DFT results

We ran PBEsol on HfO2:(In,Nb) in the polar Pca2₁ phase, on 6.25% and 6.25% of cation sites respectively (stress-free, Hf28In2Nb2O64 SQS supercell, one configuration) (remark: not checked against measurements) and found that its mean optical permittivity is 5.27. When the tetragonal polymorph of ZrO2 (P42/nmc) with 6.25% of its cation sites taken by La and 3.12% by W (stress-free, Zr29La2WO64 SQS supercell, one configuration) is calculated with r2SCAN+rVV10, the mean Born effective charge of La is 4.29 e, the mean Born effective charge of Zr is 5.44 e, the mean Born effective charge of W is 6.36 e and the mean Born effective charge of O is -2.70 e. When the gas-phase reaction GeF4(NH3) → GeF4 + NH3 is calculated with CCSD(T)//PBE0-D3(BJ) (remark: not checked against measurements), the bond dissociation enthalpy at 298 K is 65.4 kJ/mol. We ran r2SCAN on interstitial O at the Σ3 (112)[1-10] symmetric tilt grain boundary in IrAl with the CsCl structure (interstitial site of lowest energy, 1 impurity atom per 0.88 nm²) (remark: not checked against measurements) and found that its segregation energy from an interstitial site in bulk IrAl (negative if bound) is -2.06 eV. We ran HSE06 on r2SCAN geometries on an O atom (bonded to 2 In and 2 Zn; 3.38 Å from the defect) at an O vacancy holding one H (charge -1; as H on metal; the missing O was bonded to 1 In, 2 Ga and 1 Zn; nearest metals Ga at 1.8 Å, In at 2.0 Å, In at 2.2 Å, Zn at 2.5 Å and In at 3.2 Å) in In-Ga-Zn oxide (amorphous, 1:2:1 metal atomic ratio) (remark: such values missed their lab check; a learned potential made the glass; the structure isn't a minimum in HSE06; metals trap two of the electrons, and in HSE06 such forms are almost never as stable as charge +1; the sign means little, as η is near 1) and found that its quadrupole coupling C_Q of ¹⁷O is -1.96 MHz. We ran scalar-relativistic LDA on a pair of neutral Li and Mn atoms in vacuum (lowest-lying state found, measured from the free-atom dissociation limit) (remark: not checked against measurements) and found that its interaction energy (0.07 Å apart) is 9423.9 eV, its interaction energy (0.1 Å apart) is 5557.5 eV, its interaction energy (0.125 Å apart) is 3908.7 eV, its interaction energy (0.15 Å apart) is 2887.7 eV, its interaction energy (0.2 Å apart) is 1710.1 eV and its interaction energy (0.25 Å apart) is 1073.0 eV. When an N atom (in H3N2; bonded to 2 H and N, and to Mo of the surface) of the adsorbed product of the step N2H4 → NHNH2* + H* (N2H4 dissociates at a bond to H) on bare Mo(110) (coverage 0.89 per nm²) is calculated with RPBE ΔSCF on r2SCAN+rVV10 geometries (remark: not checked against measurements; the product may have lower forms), the core-level N 1s binding-energy shift (relative to N bonded to 2 H and N in gaseous N2H4, after adding the adsorbate-free surface's work function) is -1.00 eV. We ran r2SCAN on an O atom (bonded to 2 Ga and 1 Zn at 1.83 to 1.99 Å) (the higher in coupling of 2 such) in amorphous In-Ga-Zn oxide (In:Ga:Zn = 1:3:2) (defect-free, quenched sample 4) (remark: such values missed their lab check; a learned potential made the glass) and found that its quadrupole coupling C_Q of ¹⁷O is 5.26 MHz and its field-gradient asymmetry η is 0.47.